VReO6 in Pc; r2SCAN+rVV10; density 5.66 g/cc; ΔE vs. competing phases 43 meV per atom; crystal binding energy relative to isolated atoms 5.73 eV per atom